Simulation summary

compound; symmetry; case; functional; average volume per atom [Å³ per atom]
trigonal HfSn₃S₃Se₅; No. 156; uniaxial strain ε = +0.5% along [112̄0]; r2SCAN+D3(BJ); 24.9
hexagonal ScAgGa; No. 187; -; PET-MAD-S 1.6 (machine-learned potential); 18.4